Calculations on an Y3AsS2(10-10) slab (P-3m1, No. 164) (thickness t = 13.6 Å) with r2SCAN yield a surface formation energy of 1.22 J/m².
Calculations on the (10-10) facet of HfN (hafnium mononitride) (P6_3/mmc, No. 194) (thickness t = 8.1 Å) with PBEsol yield a surface formation energy of 2.40 J/m².